Computed values

HfTa$_5$W$_6$ [C2/m], neutral W monovacancy (14-fold site), 24-atom cell, from the pure elements by DFT (PBEsol) → energy of formation 2.87 eV
L12 AgPd$_3$(1 1 1) surface, 6.8 Å film by hybrid DFT (HSE06) (remark: doubtful) → DOS near E$_F$ (about ±0.2 eV) 0.649 states/eV per atom
Ga$_4$Mn$_3$(0001) surface [R-3m], 6.5 Å film by HISS → theoretical energy band gap 0.00 eV
CuGaSr$_2$ [R3m], substitutional Zr on the Sr site (site 1 of 2), 1 in 14 by rev-vdW-DF2 → DOS near E$_F$ (about ±0.4 eV) 0.810 states/eV per atom
C$_2$Eu [I4/mmm] by DFT (r2SCAN) → DOS near E$_F$ (about ±0.2 eV) 1.556 states/eV per atom, average Fermi velocity 0.804 10⁵ m/s, spin polarization P close to the Fermi level 93.41 %, largest local spin magnetic moment μ$_{spin}$ 6.634 μB
Al$_3$NbPd$_2$(1 0 1) surface [P4/mmm], 8.5 Å film by DFT (LDA) → DOS near E$_F$ (about ±0.2 eV) 0.516 states/eV per atom
LaZrNO2 [Pnma], C substituting for N, 1 in 8 by r2SCAN+D3(BJ) → substitution energy E$_{sub}$ 4.29 eV
As$_6$LaY$_5$ [C2/m] by DFT (r2SCAN) → a 7.216 Å, lattice parameter b 12.50 Å, unit-cell edge length c 7.215 Å, density 5.594 g/cm^3, mean distance to the closest neighbouring atom 2.909 Å, lattice parameter β (conventional cell) 109.5 °
BrCoTe [Cm], neutral Co monovacancy, 36-atom cell by GW (G0W0@r2SCAN) → theoretical widest band gap in the vicinity of the Fermi level 0.690 eV, theoretical energy of the lowest unoccupied state relative to the highest occupied state 0.690 eV
C$_4$CrHf$_2$Ti(0 1 0) surface [C2/m], 6.3 Å film by HSE12s → DOS near E$_F$ (about ±0.2 eV) 0.188 states/eV per atom, spin polarization P close to the Fermi level 13.30 %, largest local spin magnetic moment μ$_{spin}$ 1.810 μB
beta-O$_4$SiSr$_2$ [P2$_1$/c] by MS0 (remark: doubtful: it includes the strain energy of another functional's geometry) → enthalpy of formation -3.21 eV per atom; vs experiment: formation enthalpy = -2329 kJ/mol, or -3.448 eV/atom (monoclinic)
Zn5SSe3Te [R3m], (11-20) surface, 8.0 Å film by DFT (PBEsol) → conduction band minimum below the vacuum level 3.71 eV